Calculated properties

Calculations on the reaction I* + H* → HI(g) (recombinative desorption) at two bonded surface atoms (Si-I and Ge-H) on otherwise H-covered Si(110) (1.25 nm² cell) with r²SCAN+rVV10 (remark: not checked against measurements) yield an energy of the separated products relative to the initial state of 2.73 eV, an energy of reaction to the adsorbed products, without desorption of 2.40 eV and an E_des of the gas-phase product of 0.32 eV.